Computed values

crystal & symmetry & theory & shear modulus [GPa] & Young's modulus [GPa] \\
\hline
PdTe$_4$ & Pmna & r2SCAN+rVV10 & 11 & 31 \\
Nb2SnB2 & Immm & r²SCAN & 91 & 229 \\
Cs$_2$BaSn$_2$O$_6$ & I4/mmm & r²SCAN & 28 & 72 \\
PtCu & Fd$\bar{3}$m & r²SCAN & 78 & 210 \\
Sr$_3$Ca$_4$Zn$_8$Os(CO$_3$)$_{16}$ & R$\bar{3}$ & r²SCAN & 39 & 103 \\
SrCa$_3$Zr$_4$O$_{12}$ & R3 & r²SCAN & 78 & 201 \\
TiFe$_{40}$Zn$_7$ & P$\bar{4}$2m & r²SCAN & 60 & 161 \\
monoclinic Co$_{2}$NaO$_{4}$ & P2$_{1}$/m & r2SCAN+U+rVV10 & 53 & 135 \\
Ag15Co15Pt2InSbO38 & P3 & r2SCAN+U+rVV10 & 42 & 113 \\
Y$_{12}$Co$_{35}$GaB$_{24}$ & Cmmm & r²SCAN & 137 & 335 \\
Hf$_3$TaPd$_5$ & P4/nmm & r²SCAN & 57 & 153 \\
Zr$_5$TiNi$_6$As$_5$P & P2$_1$/m & r²SCAN & 78 & 204 \\
LiSr2BiSe & P63/mmc & r²SCAN & 28 & 66 \\
CsBa$_2$Sr(CN$_2$)(N$_3$)F$_4$ & Cmme & r2SCAN+rVV10 & 17 & 46 \\
Ti$_4$Ni$_3$Pd$_9$ & Amm2 & r²SCAN & 89 & 233 \\
CsZr$_2$(AsO$_4$)$_3$ & R$\bar{3}$c & r2SCAN+rVV10 & 39 & 103 \\
Li$_3$Ag$_2$AuGa$_4$Al$_2$O$_{12}$ & C2/m & r²SCAN & 67 & 176 \\
NaSiSe$_2$ & P$\bar{1}$ & r2SCAN+rVV10 & 14 & 33 \\
X2-Sc2SiO5 & C2/c & r²SCAN & 70 & 178 \\
Ga$_2$S$_3$ (gallium(III) sulfide) & I4cm & r²SCAN & 18 & 44 \\
Sc$_3$Pd$_4$Ge & Im$\bar{3}$m & r²SCAN & 31 & 85 \\
TiMoCo$_2$Si$_2$ & Pmn2$_1$ & r2SCAN+rVV10 & 132 & 335 \\
ScSF & P4$_2$/mmc & r²SCAN & 50 & 128 \\
YZrFe6B4 & Pmmm & r²SCAN & 103 & 261 \\
InAs$_3$O$_6$ & P2$_1$ & r²SCAN & 11 & 27 \\
ThCu$_4$Zn & F$\bar{4}$3m & DFT-LDA & 39 & 107 \\
Ta3B4 & Immm & r²SCAN & 225 & 542 \\
Cs2ZnTiSe4 & Fddd & r2SCAN+rVV10 & 6 & 16 \\
NdNi4Si & Cmmm & r²SCAN & 68 & 178 \\
Zr3GeO & Cmcm & r²SCAN & 83 & 212 \\
Ca2Bi2Mg2O9 & P-3c1 & r²SCAN & 56 & 145 \\
Ti5W2O16 & C2/m & r2SCAN+rVV10 & 60 & 153 \\